- LiBa3Ru2O9 in No. 63: DFT-r2SCAN B/G 2.06, P-wave velocity VP 4.94 km s⁻¹, shear wave velocity 2.69 km s⁻¹, vm 3.00 km s⁻¹, Debye temperature 373 K, κ_min 1.0 W/m-K